Simulation summary

r2SCAN run on tetragonal SrCuIn₅ (space group P4/nmm, No. 129) finished: formation energy = -0.21 eV per atom
r2SCAN run on monoclinic YTh₃Cr₈Al₆C₆ (space group Cm, No. 8) finished: formation energy = -0.30 eV per atom
r²SCAN+rVV10 run on trigonal ordered Hg₀.₄Cd₀.₆Se (space group P3m1, No. 156) finished: formation energy = -0.53 eV per atom
r2SCAN run on tetragonal CoRhIr₂ (space group P4mm, No. 99) finished: formation energy = 0.03 eV per atom
r²SCAN+rVV10 run on GaRuO4 (space group P21/c) finished: formation energy = -1.52 eV per atom
r²SCAN+rVV10 run on SnSe (space group R3m), no spin finished: formation energy = -0.44 eV per atom [expt.: SnSe (Pnma): formation enthalpy = -21.7 kcal/mol (298 K, hot-zone calorimetry)]
r²SCAN+U run on monoclinic Cu₅Al₃F₂₄ (space group P2/m, No. 10) finished: formation energy = -2.41 eV per atom
HSE06 run on cubic CsLaFe₁₂O₂₀ (space group F23, No. 196) finished: formation energy = -1.80 eV per atom
r2SCAN run on InZrN (space group P3m1) finished: formation energy = -1.17 eV per atom
r2SCAN run on tetragonal Ni₄Pd₁₁In (space group I4/mmm, No. 139) finished: formation energy = -0.12 eV per atom
r²SCAN+rVV10 run on orthorhombic Ta₆P (space group Cmcm, No. 63), NSP calculation finished: formation energy = -0.40 eV per atom
r²SCAN+rVV10 run on trigonal indium sulfide (space group P3̄1m, No. 162) finished: formation energy = -0.71 eV per atom [expt.: In2S3 (I41/amd): formation enthalpy = -355.8 kJ/mol (298 K)]
r2SCAN run on monoclinic Pd₂Al₃O₇ (space group C2/m, No. 12) finished: formation energy = -1.95 eV per atom
r2SCAN run on orthorhombic Hf₂TiN₄ (space group Pnma, No. 62) finished: formation energy = -1.70 eV per atom
r²SCAN+rVV10 run on SnRu2Se4 (space group P1) finished: formation energy = -0.42 eV per atom
r²SCAN+rVV10 run on Au2O3Se3S (space group P21/c) finished: formation energy = -0.51 eV per atom